Q: What does DFT (PBEsol) give for nickel(II) selenide (NiSe) in P42/mmc?
A: The mean Fermi velocity is 2.039 10⁵ m/s.

Q: What does DFT (PBEsol) give for ordered MnS0.5Se0.5 in P3m1 (remark: not the ground state)?
A: The mean Fermi velocity is 1.725 10⁵ m/s and the largest spin moment on one atom is 4.318 μB.

Q: What does AM05 give for γ′-TiCo3 (remark: doubtful)?
A: The mean Fermi velocity is 2.242 10⁵ m/s.

Task: estimate the r2SCAN meta-GGA result for TiWN2 in P-6m2.
Answer: mean Fermi velocity 2.452 10⁵ m/s

Q: What does r2SCAN+SOC give for L12 LaPb3 in Pm-3m (+1% biaxial strain in the (001) plane) (remark: doubtful)?
A: The mean Fermi velocity is 4.302 10⁵ m/s.

Q: What does PBE+D3 give for LaIn3 in Pm-3m (remark: doubtful)?
A: The mean Fermi velocity is 6.042 10⁵ m/s.

Q: What does vdW-DF-C09 give for NbRu in P4/mmm (at 5 GPa)?
A: The mean Fermi velocity is 4.775 10⁵ m/s.

Q: What does r2SCAN meta-GGA give for ordered Sn0.5Ge0.5 in P63/mmc (remark: doubtful)?
A: The mean Fermi velocity is 10.12 10⁵ m/s and the energy relative to the I-4m2 structure is 23.76 meV/atom.

Task: estimate the SCAN result for L12 Pt3Pb (remark: doubtful).
Answer: mean Fermi velocity 3.266 10⁵ m/s

Task: estimate the DFT (PBE) result for GdPd3 in Pm-3m ((110) biaxial strain, ε = +1.6%).
Answer: mean Fermi velocity 4.957 10⁵ m/s and largest spin moment on one atom 7.070 μB

Q: What does DFT (PBE) give for ordered Zr0.5Ti0.5Ge in R-3m ([0001] axis strained uniaxially by -0.8%) (remark: doubtful)?
A: The mean Fermi velocity is 3.804 10⁵ m/s.

Q: What does LDA (VWN) give for palladium antimonide (PdSb) in P63/mmc (B4-type starting model) (remark: doubtful)?
A: The mean Fermi velocity is 6.411 10⁵ m/s.

Q: What does DFT-LDA give for zirconium mononitride (ZrN) in P63/mmc ((0001) biaxial strain, ε = -3%) (remark: doubtful)?
A: The mean Fermi velocity is 5.079 10⁵ m/s.

Q: What does DFT (PBE) give for PdCo3 in Cmmm?
A: The mean Fermi velocity is 2.719 10⁵ m/s, the spin polarisation near the Fermi level is -77.62 % and the largest spin moment on one atom is 1.791 μB.

Task: estimate the r2SCAN+SOC result for TlInNP in R3m (at 1.5 GPa) (remark: doubtful).
Answer: mean Fermi velocity 3.394 10⁵ m/s

Task: estimate the DFT (PBEsol) result for FePt2Ni in P4/mmm.
Answer: mean Fermi velocity 3.488 10⁵ m/s, spin polarisation near the Fermi level -53.65 % and largest spin moment on one atom 3.101 μB